Computed values

binary-encounter-Bethe (BEB) theory on Hartree-Fock orbitals with an ωB97M-V threshold gives gaseous GeCl2 (name: germanium dichloride) (remark: not checked against measurements) a total cross section for ionization by electron impact at 12 eV of 0.244 Å², a total cross section for ionization by electron impact at 15 eV of 1.49 Å², a total cross section for ionization by electron impact at 20 eV of 3.97 Å², a total cross section for ionization by electron impact at 30 eV of 7.08 Å², a total cross section for ionization by electron impact at 50 eV of 9.32 Å² and a total cross section for ionization by electron impact at 70 eV of 9.57 Å².
LAK on r2SCAN geometries gives an O atom (bonded to 2 In and 1 Ga at 1.79 to 2.21 Å) in a-In–Ga–Zn–O with cation ratio In:Ga:Zn = 2:2:1 (defect-free, quenched sample 5) (remark: such values missed their lab check; a learned potential made the glass) a ¹⁷O quadrupole coupling C_Q (eQV_zz/h) of 3.81 MHz.
r2SCAN+rVV10//rev-vdW-DF2 predicts that Hf–ligand bond cleavage in Hf(N(CH3)2)2* yielding Hf(N(CH3)2)* and N(CH3)2* on the Hf/N-terminated HfN(100) slab (remark: this method puts whole depositions too far uphill; the program warned about an electronic state) has a ΔE of reaction with adsorbates at infinite separation of 1.23 eV.
CCSD(T)//ωB97X-D3(BJ) gives the gas-phase dissociative electron attachment e⁻ + Si(O)MeF → Si(O)Me⁻ + F (remark: not checked against measurements) a thermodynamic energy threshold E_thr at 0 K of 4.50 eV.
DFT-r2SCAN predicts that an In atom (bonded to 5 O at 2.05 to 2.22 Å) in InGaZnO4 quenched into the amorphous state at 270 K ps⁻¹ (defect-free, quenched sample 8) (remark: such values missed their lab check, which had only other elements; a learned potential made the glass) has a ¹¹⁵In nuclear quadrupole coupling constant (C_Q) of 272 MHz and an electric field gradient asymmetry parameter of 0.45.
HISS gives nitrogen vacancy (V_N) in the vicinity of the SiO2/GaN(1-100) interface (1.8 Å into the GaN from interface 2, at a site bonded to 4 Ga) (remark: one site in one model; one charge is only metastable; the defect moves or rebonds away from this site; the same calculation in HSE06 missed its lab check) a (+1/0) charge transition level above the VBM of GaN of 4.69 eV and a (+1/-1) charge transition level above the VBM of GaN of 4.16 eV.
RPBE//r2SCAN+rVV10 predicts that trimethoxy(phenyl)silane adsorbed on bare tungsten(110) (1.13 nm² cell) (remark: not checked against measurements; crowded by its periodic images) has an E_ads of the molecule (negative = bound) of -1.18 eV.
binary-encounter-Bethe (BEB) theory on Hartree-Fock orbitals with an ωB97M-V threshold predicts that gaseous Ga(MeCp)Me2 (name: dimethyl(methylcyclopentadienyl)gallium) (remark: not checked against measurements) has a total electron-impact ionization cross section at the peak of 22.5 Å² and an electron energy at the ionization cross section maximum of 73 eV.
DFT-HSE06 gives a pair made of F at the O position and F at the O position in monoclinic HZO in Pc, monoclinic (an ordered alloy, in its lowest form at each charge) (remark: the pair may not be bound; its two charges lie on unlike sites or axes; not checked against measurements) an ε(+2/-2) − E_VBM at ΔV/V = -1.5% (hydrostatic) of 5.107 eV, an ε(+2/-2) − E_VBM at ΔV/V = +1.5% (hydrostatic) of 5.071 eV, a (+2/-2) charge transition level above the VBM at -2% biaxial strain in the (001) plane of 5.043 eV, a (+2/-2) charge transition level above the VBM at +2% biaxial strain in the (001) plane of 5.127 eV, a defect level E(+2/-2) − Ev, uniaxially stressed along [100] to -1% strain of 5.051 eV and a defect level E(+2/-2) − Ev, uniaxially stressed along [100] to +1% strain of 5.119 eV.
rev-vdW-DF2//r2SCAN+rVV10 predicts that triethylaluminium adsorbed on a full inhibitor layer of aniline (bound by aniline → C6H6N* + ½ H2; 1.9 per nm²), less one molecule per cell, on bare Ru(0001) (1.57 nm² cell) (remark: not checked against measurements) has an E_ads of the molecule (negative = bound) of -2.21 eV.
r2SCAN-D4//ωB97X-D3(BJ) gives gaseous RuEt(CO)2 (name: dicarbonyl(ethyl)ruthenium) (remark: not checked against measurements) a vertical ionization energy of 8.54 eV, a first adiabatic ionization energy of 7.07 eV, an electron affinity (vertical) of 1.53 eV, an adiabatic electron affinity EA_ad of 1.75 eV and an anion vertical detachment energy of 1.84 eV.
ωB97M(2)//PBE0-D3(BJ) gives the gas-phase reaction Ru(Me-amd)2(CO)2 → Ru(Me-amd)(CO)2 + Me-amd (Me-amd: N,N'-dimethylacetamidinato) (remark: not checked against measurements) a bond dissociation enthalpy at 298 K of 330.3 kJ mol⁻¹.
r2SCAN+rVV10 predicts that the reaction O-H* + O-MoO2Cl* → (O)2MoO2* + HCl (later ligand exchange; following O-H* + MoO2Cl2 → O-MoO2Cl* + HCl; the grafted Mo is bonded to one O of the surface) on Si(100)-(2×1), with one OH and one H on each dimer, and every OH on the same side of the row (1.18 nm² cell) has a r(Mo-O), bond formed, in the product geometry of 1.88 angstrom.
HSE06 at r2SCAN's lattice gives a pair made of a H interstitial and F at the O position in polar orthorhombic hafnia in Pca21, orthorhombic (charge 0, at a 3-fold site of O, C1 symmetry, local vibrational mode: the highest of 3) a harmonic frequency ω of 1578 cm⁻¹.
transition-state theory on rev-vdW-DF2//r2SCAN+rVV10 (no better than guessing on published processes) gives the initial uptake of RuO4 after the inhibitor butylamine (100 Pa; a layer with a one-molecule gap in each cell wherever it stays) on clean TiN(100) versus NH2/NH-terminated amorphous Si3N4 (4.3 and 4.3 nm⁻², respectively) (precursor at 10 Pa) (remark: this method missed its lab check on sticking probabilities; first steps on ideal surfaces, not a film's selectivity; one patch of a glass that a learned potential made; the slab has a lower form; this approach missed its lab check on selectivity; uptake on Si3N4 is rough; uptake on TiN(100) is rough) a log₁₀ of the uptake selectivity ratio, TiN(100) over Si3N4, at 150 °C of 9.5 and a log₁₀ of the uptake selectivity ratio, TiN(100) over Si3N4, at 250 °C of 9.0.
rev-vdW-DF2 gives outward diffusion of N at the Mo(110) surface (the most weakly bound atom of an adsorbed layer of 10.7 N atoms/nm² (6 per cell), with the others left on the surface, from its most stable site 2.15 to 4.3 Å deep to that up to 2.15 Å deep) (remark: not checked against measurements; a whole plane shifted sideways, so it may depend on the slab's size) an overall activation energy (no ZPE) of 1.11 eV, a barrier zero-point correction ΔZPE of -0.02 eV and an attempt frequency ν0 (T = 300 °C) of 7.1e+12 s⁻¹.
r2SCAN-D4//ωB97X-D3(BJ) predicts that the pre-reactive complex of the abstraction TaF5 + SiCl3 → TaF4 + SiCl3F in the gas phase (doublet) (remark: not checked against measurements; strong spin-orbit coupling is left out) has an enthalpy relative to the separated reactants at 298 K of -22.7 kJ mol⁻¹.
r2SCAN-D4//ωB97X-D3(BJ) predicts that the gas-phase silylation reaction SnCl4 + SiH2Cl2 → Sn(SiHCl2)Cl3 + HCl (remark: not checked against measurements) has an enthalpic barrier at 298 K from infinitely separated reactants along the singlet reaction path of 185.5 kJ mol⁻¹.
ωB97M-V//ωB97X-D3(BJ) predicts that the gas-phase dissociation VCp → V + Cp (remark: not checked against measurements; a ground state's spin is unsure) has an energy required to break the bond at T = 0 K of 3.41 eV.
harmonic transition-state theory on RPBE//rev-vdW-DF2 predicts that the reaction CH3C(O)O* + O* → CH2C(O)O* + OH* on Rh(211) has a base-10 logarithm of the per-site forward rate constant in s⁻¹ at 200 °C and unit coverages of -9.5, a base-10 logarithm of the per-site forward rate constant in s⁻¹ at 300 °C and unit coverages of -5.8, a base-10 logarithm of the per-site forward rate constant in s⁻¹ at 400 °C and unit coverages of -3.2 and a log10 of the site-normalized backward rate constant in s⁻¹ at unit coverages, 300 °C of 2.1.
r2SCAN+rVV10//rev-vdW-DF2 predicts that the reaction Co(iPr-amd)* → Co* + iPr-amd* on Co/Si-terminated CoSi2(110) (iPr-amd: N,N'-diisopropylacetamidinate) (remark: this method puts whole depositions too far uphill) has a ΔE of reaction with adsorbates at infinite separation of -0.41 eV.
DFT-r2SCAN gives an O atom (bonded to 1 In and 3 Zn; 3.82 Å from the defect) at an O vacancy holding two H (charge +2; as one H on metal and a hydroxyl; the missing O was bonded to 3 In and 1 Zn; nearest metals Zn at 2.1 Å, In at 2.1 Å, In at 2.2 Å, In at 2.7 Å and Zn at 2.8 Å) in a-InZnO (In:Zn = 1:3) (remark: not checked against measurements; a learned potential made the glass; without the cell's charged background, about 0.2 eV higher per unit of positive charge; with the core hole its sign may differ) an initial-state O 1s core-level shift (CLS) from the mean O binding energy in the defect-free film of 0.26 eV and an initial-state ΔBE(O 1s) vs. the same atom without the defect of 0.07 eV.
DFT (LDA) predicts that tetragonal (P42/nmc) HfO2:V,N with V at a cation-site fraction of 6.25% and N at an anion-site fraction of 3.12% (stress-free, one quasi-random Hf30V2O62N2 cell) (remark: the same calculation in r2SCAN+rVV10 missed its lab check) has a relative energy (polar Pca2_1 phase = 0) of 34.0 meV per formula unit.
r2SCAN+rVV10//rev-vdW-DF2 gives Al/Ni-terminated NiAl(110) with adsorbed B2 (remark: the same calculation in rev-vdW-DF2 missed its lab check; the surface itself rearranges) a ΔE_form (ref. BH3(g) and H2(g)) of -0.81 eV.
r2SCAN-D4//ωB97X-D3(BJ) predicts that the gas-phase dissociation ZnEt2(OMe2) → ZnEt2 + Me2O (remark: not checked against measurements) has an energy required to break the bond at T = 0 K of 0.28 eV.
rev-vdW-DF2 gives the Cl-transfer step from adsorbed SiH2Cl to the Ni(111) surface, SiH2Cl* → SiH2* + Cl* a TS Si···Cl distance (bond cleavage) of 2.42 angstrom, a magnitude of the imaginary vibrational wavenumber at the saddle point, slab kept rigid of 89 cm⁻¹, a q_Bader(ads) at the TS of 0.04 e and a zero-point energy contribution to the forward activation barrier of 0.03 eV.
ωB97M-V/SMD//B3LYP-D4 with no outer waters gives the reaction of [Ti(OH)4(H2O)2] with HNO2 in water to give [Ti(NO2)(OH)3(H2O)] and 2 H2O (ligand, in any protonation state: nitrite) (remark: not checked against measurements, and ωB97M-V/SMD's mean absolute error on binding constants is 8.1 log units) a log K at 25 °C of 6.1 and a standard free energy of reaction (ΔG°_r, 25 °C) of -35.0 kJ mol⁻¹.
rev-vdW-DF2 with HSE06 band edges predicts that N on Se's site in 2H-MoSe2 in P63/mmc (with the pure elements as reservoirs) (remark: not checked against measurements) has a formation energy ΔEf with the Fermi level at the center of the bandgap of 1.24 eV and a thermodynamically stable charge state at EF = E_VBM + Eg/2 of -1 e.
r2SCAN+rVV10 gives ZrO2 in the tetragonal P42/nmc structure with Sr replacing 3.12% of the cations, charge-balanced by vacancies on 1.56% of the O sites (clamped to the polar phase's (001) plane at -1% biaxial strain, in its own lowest orientation, one quasi-random Zr31SrO63 cell) an effective coordination number of Sr of 6.8, an average bond length of Sr of 2.430 angstrom, an effective coordination number of Zr of 6.6, an average bond length of Zr of 2.145 angstrom, an effective coordination number of O of 3.3 and an average bond length of O of 2.148 angstrom.
HSE06 on r2SCAN geometries gives an O atom (bonded to 1 In, 1 Ga and 1 Zn; 2.84 Å from the defect) at an O vacancy holding two H (charge +2; as one H on metal and a hydroxyl; the missing O was bonded to 1 Ga and 3 Zn; nearest metals Ga at 1.8 Å, Zn at 2.1 Å, Zn at 2.3 Å, Zn at 2.8 Å and Zn at 3.3 Å) in a-In–Ga–Zn–O with cation ratio In:Ga:Zn = 1:3:6 (remark: such values missed their lab check; a learned potential made the glass; the structure isn't a minimum in HSE06) a ¹⁷O quadrupole coupling C_Q (eQV_zz/h) of 5.67 MHz.
ωB97M-V/SMD//B3LYP-D4 with no outer waters predicts that the uncharged aqueous species [MoF6(H2O)] (capped trigonal prismatic, singlet) has a smallest Wiberg bond order among the Mo–F bonds of 0.75, a largest Mo–F Wiberg bond order of 0.78 and a Wiberg bond index between molybdenum and the aqua ligand of 0.33.
collision-limit rate theory on ωB97M-V//ωB97X-D3(BJ) gives the gas-phase proton-transfer reaction ScBr3 + HI → ScBr2I + HBr (remark: this method missed its lab check on rates; no saddle was found, and the real rate may be far lower) a common logarithm of an upper bound on the second-order rate coefficient in cm³ molecule⁻¹ s⁻¹ at 100 °C in the infinite-pressure limit of -11.1, a common logarithm of an upper bound on the second-order rate coefficient in cm³ molecule⁻¹ s⁻¹ at 200 °C in the infinite-pressure limit of -10.7, a common logarithm of an upper bound on the second-order rate coefficient in cm³ molecule⁻¹ s⁻¹ at 300 °C in the infinite-pressure limit of -10.4 and a common logarithm of an upper bound on the second-order rate coefficient in cm³ molecule⁻¹ s⁻¹ at 400 °C in the infinite-pressure limit of -10.2.